formula; space group; system; method; remark; result
HfO2 (hafnium oxide); Pca21, no. 29; O-site vacancy paired with a Zr dopant on a Hf site, charge -1, spin 1/2, on the O site with 4 Hf at a mean 2.18 Å, about C1 symmetry, nucleus: O with 3 Hf at 2.11 to 2.22 Å and 1 Zr at 2.16 Å, 2.16 Å from the atom with the most spin; PBEsol on HSE06 geometries; the electron may be partly the host's own; "¹⁷O Fermi contact term -1.93 MHz; ¹⁷O anisotropic hfi parameter (A∥ − a)/2 -2.23 MHz; ¹⁷O quadrupole coupling constant -1.39 MHz; net spin within the atom's Voronoi cell 0.035 electrons"
MgO (magnesium oxide); Fm-3m, no. 225; Na dopant on a Mg site paired with a N dopant on an O site, charge +1, spin 1/2, about Cs symmetry, nucleus: O with 6 Mg at 2.09 to 2.17 Å, 2.7 Å from the atom with the most spin, mean of 2 alike; HSE06 hybrid DFT; this charge is never the stable one; "¹⁷O Fermi contact term -4.55 MHz; ¹⁷O anisotropic hfi parameter (A∥ − a)/2 -4.80 MHz; net spin within the atom's Voronoi cell 0.026 electrons; PAW-sphere s spin population of the atom 0.001 electrons; p-orbital spin population in the atom's PAW sphere 0.022 electrons"
cubic yttrium oxide; Ia-3, no. 206; O self-interstitial paired with the O self-interstitial, charge +1, spin 1/2, about C1 symmetry, nucleus: O with 4 Y at 2.21 to 2.33 Å, 2.88 Å from the atom with the most spin; r²SCAN on HSE06 geometries; in a test radical the isotropic part was over 25% off the all-electron value; "¹⁷O Fermi contact term -5.22 MHz; ¹⁷O anisotropic hfi parameter (A∥ − a)/2 -4.97 MHz"
HfZrO4 (HZO); Pc, no. 7; O-site vacancy paired with a Ga dopant on a Hf site, polar orthorhombic phase, Hf and Zr in alternate (001) planes, charge 0, spin 1/2, on the O site with 2 Hf and 1 Zr at a mean 2.11 Å, about C1 symmetry, nucleus: O with 1 Ga at 1.99 Å and 2 Zr at 2.01 to 2.13 Å, 1.99 Å from the atom with the most spin; HSE06 hybrid DFT; this charge is never the stable one; "¹⁷O Fermi contact term -29.3 MHz; ¹⁷O anisotropic hfi parameter (A∥ − a)/2 -6.15 MHz; ¹⁷O quadrupole coupling constant -2.46 MHz; asymmetry parameter η 0.81; net spin within the atom's Voronoi cell 0.043 electrons; PAW-sphere s spin population of the atom 0.003 electrons"
argutite (germanium dioxide); -; As dopant on a Ge site, charge 0, spin 1/2, about D2h symmetry, nucleus: O with 2 Ge at 1.87 Å and 1 As at 1.95 Å, 1.95 Å from the atom with the most spin, mean of 2 alike; PBEsol on HSE06 geometries; this charge is never the stable one; "¹⁷O Fermi contact term -96.4 MHz; ¹⁷O anisotropic hfi parameter (A∥ − a)/2 -8.62 MHz; ¹⁷O quadrupole coupling constant 8.05 MHz; net spin within the atom's Voronoi cell 0.060 electrons"
alpha-Al2O3; R-3c; Zn on Al's site next to Zr on Al's site, charge +1, spin 1/2, about C1 symmetry, nucleus: O with 4 Al at 1.88 to 2.04 Å, 2.42 Å from the atom with the most spin; DD-PBE0 on HSE06 geometries; -; "¹⁷O Fermi contact term -29.7 MHz; ¹⁷O anisotropic hfi parameter (A∥ − a)/2 -29.5 MHz; ¹⁷O quadrupole coupling constant -1.33 MHz; net spin within the atom's Voronoi cell 0.168 electrons"
rutile TiO2; P42/mnm; Co on Ti's site, charge +2, spin 3/2, about Cs symmetry, nucleus: O with 3 Ti at 1.93 to 2.01 Å, 2.78 Å from the atom with the most spin; r²SCAN on HSE06 geometries; "a lower, rearranged state exists; in a test radical the isotropic part was over 25% off the all-electron value"; "¹⁷O Fermi contact term -3.58 MHz; ¹⁷O anisotropic hfi parameter (A∥ − a)/2 1.46 MHz"
monoclinic ZrO2; P21/c; Hf on Zr's site next to interstitial O, charge -1, spin 1/2, about C1 symmetry, nucleus: O with 1 Hf at 2.05 Å and 2 Zr at 2.07 to 2.12 Å, 4.48 Å from the atom with the most spin; DD-PBE0 on HSE06 geometries; this charge is never the stable one; "¹⁷O Fermi contact term -5.19 MHz; ¹⁷O anisotropic hfi parameter (A∥ − a)/2 -3.20 MHz; ¹⁷O quadrupole coupling constant -0.83 MHz; net spin within the atom's Voronoi cell 0.018 electrons"
β-gallium oxide; -; Li dopant on a Ga site paired with a Ca dopant on a Ga site, charge 0, spin 1/2, on the Ga site with 4 O at a mean 1.84 Å and the Ga site with 6 O at a mean 2.00 Å, about C1 symmetry, nucleus: O with 3 Ga at 1.84 to 1.94 Å, 2.57 Å from the atom with the most spin; r²SCAN on HSE06 geometries; in a test radical the isotropic part was over 25% off the all-electron value; "¹⁷O Fermi contact term -4.94 MHz; ¹⁷O anisotropic hfi parameter (A∥ − a)/2 -3.03 MHz"
ZrSiO4 (zirconium silicate); I41/amd, no. 141; O-site vacancy paired with a La dopant on a Zr site, charge 0, spin 1/2, about Cs symmetry, nucleus: O with 1 Si at 1.61 Å, 1 Zr at 2.18 Å and 1 La at 2.31 Å, 5.7 Å from the atom with the most spin; HSE06 hybrid DFT; this charge is never the stable one; "¹⁷O Fermi contact term -6.03 MHz; ¹⁷O anisotropic hfi parameter (A∥ − a)/2 -0.71 MHz; ¹⁷O quadrupole coupling constant -2.81 MHz; asymmetry parameter η 0.48; net spin within the atom's Voronoi cell 0.004 electrons; PAW-sphere s spin population of the atom 0.001 electrons"
hafnon (hafnium silicate); -; Fe dopant on a Hf site, charge +1, spin 7/2, about C1 symmetry, nucleus: O with 1 Si at 1.61 Å and 1 Hf at 2.20 Å, 2.43 Å from the atom with the most spin; DD-PBE0 on HSE06 geometries; -; "¹⁷O Fermi contact term -12.2 MHz; ¹⁷O anisotropic hfi parameter (A∥ − a)/2 -7.32 MHz; ¹⁷O quadrupole coupling constant 4.89 MHz; net spin within the atom's Voronoi cell 0.367 electrons"
quartz (silica); P3221, no. 154; Sn dopant on a Si site paired with a Ge dopant on a Si site, charge -1, spin 1/2, about C1 symmetry, nucleus: O with 1 Si at 1.59 Å and 1 Sn at 1.97 Å, 1.97 Å from the atom with the most spin; PBEsol on HSE06 geometries; a lower, rearranged state exists; "¹⁷O Fermi contact term -41.4 MHz; ¹⁷O anisotropic hfi parameter (A∥ − a)/2 -6.03 MHz; ¹⁷O quadrupole coupling constant -4.48 MHz; net spin within the atom's Voronoi cell 0.040 electrons"